DFT results

When H_i in amorphous InGaZnO4 generated with a cooling rate of 270 K/ps (realization no. 1 of the 168-atom cell) is calculated with HSE06 (relaxed in HSE06) (remark: a learned potential made the glass; the activation energy is too high, to judge by measurements), the activation energy for long-range migration out of the deepest trap site, charge +1 is 1.44 eV.

We ran rev-vdW-DF2 on the elementary step H2O* + * → OH* + H* on TaSi2(10-12) with Si termination (remark: the surface itself rearranges) and found that its length of the breaking O-H bond in the transition state is 1.22 angstrom, its TS imaginary mode frequency with a frozen slab (absolute value) is 1115 cm⁻¹, its net adsorbate charge at the transition state from Bader analysis is -0.35 e and its zero-point energy correction to the forward activation energy is -0.16 eV.

When H atom adsorbed on Mo(110) at a Br precoverage of 5.3 nm⁻² (A = 1.12 nm²) is calculated with rev-vdW-DF2, the total net Bader charge summed over the adsorbate atoms is -0.41 e, the adsorption-induced work function change is 0.00 eV and the harmonic ν_max of the adsorbate is 1372 cm⁻¹.

When a freestanding (110)-oriented tetragonal HfO2 (P42/nmc) thin film with a thickness of 6 cation layers (indexed in a 3.6 × 3.6 × 5.2 Å basis, double-sided HF adsorption, 1 per side per 26 Å² cell) is calculated with LDA on r²SCAN+rVV10 geometries (remark: not checked against measurements; it may have no barrier to the lower form; only metastable), the surface formation energy (mean of both faces, relative to the crystal and free HF at 0 K) is 0.55 J/m^2 and the E_rel w.r.t. monoclinic P21/c bulk and HF(g) at 0 K is 262.7 meV per cation.